First-principles data

According to PET-OMAD-S (machine-learned potential), ordered CdSe0.4Te0.6 (space group No. 160) (shear strain of +1.12% between the [1-100] and [11-20] directions) has a strain energy per atom of 0.171 meV per atom and a σ_shear of 0.168 GPa.
According to PET-OMat-S (machine-learned potential), VP2O7 (space group No. 14) (-0.8% (001) biaxial strain) has a strain energy per atom of 0.619 meV per atom and a mean in-plane stress σ_∥ (positive = tensile) of -0.811 GPa.
According to PET-OMat-S (machine-learned potential), B2 MnNi (space group No. 221) (+1.2% (110) biaxial strain) (remark: not the ground state) has a strain energy per atom of 2.935 meV per atom and a mean in-plane stress σ_∥ (positive = tensile) of 3.115 GPa.
At the DFT (PBE) level, TaNb3W4Mo4 (space group Cm) (+3% uniaxial strain along [100], other dimensions held) shows a strain energy per atom of 16.19 meV per atom and a longitudinal stress in uniaxial tension (+) or compression (−) of 9.832 GPa.
According to DFT (PBEsol), ordered Sn0.2Si0.3Ge0.5 (space group No. 5) (uniaxial strain ∥ [100]: -3%) has a strain energy per atom of 7.205 meV per atom and a longitudinal stress in uniaxial tension (+) or compression (−) of -3.107 GPa.
At the non-SCC DFTB (tight binding) level, alpha-quartz SiO2 (space group No. 154) (uniaxial strain ∥ [1-100]: +1%) shows a strain energy per atom of 0.243 meV per atom and a longitudinal stress in uniaxial tension (+) or compression (−) of 0.636 GPa.
According to MACE-MPA-0 (machine-learned potential), HfZr2TiO8 (space group C222) (-3% uniaxial strain along [100], other dimensions held) has a strain energy per atom of 9.815 meV per atom and a longitudinal stress in uniaxial tension (+) or compression (−) of -7.703 GPa.
According to PET-OMat-S (machine-learned potential), wurtzite AlSb (space group No. 186) (-0.5% (11-20) biaxial strain) has a strain energy per atom of 0.480 meV per atom and a mean in-plane stress σ_∥ (positive = tensile) of -0.502 GPa.
According to Tersoff (force field), ordered Ge0.125Si0.875 (space group No. 6) (uniaxial strain ∥ [001]: -2.4%) has a strain energy per atom of 5.158 meV per atom and a longitudinal stress in uniaxial tension (+) or compression (−) of -3.346 GPa.
At the MACE-MPA-0 (machine-learned potential) level, Ti3V2CN4 (space group No. 166) (uniaxial strain ∥ [11-20]: -1.2%) shows a strain energy per atom of 1.226 meV per atom and a longitudinal stress in uniaxial tension (+) or compression (−) of -3.527 GPa.
According to AM05, a 2D sheet of InSe (+0.5% equibiaxial in-plane strain) has a strain energy per atom of 0.352 meV per atom and an average in-plane stress (tensile positive) of 0.306 N/m.
At the GFN1-xTB (tight binding) level, B2NP (space group R3m) (+1.6% biaxial strain in the (11-20) plane) shows a strain energy per atom of 7.507 meV per atom and a mean in-plane stress σ_∥ (positive = tensile) of 8.109 GPa.